crystal, functional, shortest Ir–Ir interatomic distance [Å]
Σ31 (651)[-111] symmetric tilt grain boundary in fcc Ir, DFT-r2SCAN, 2.47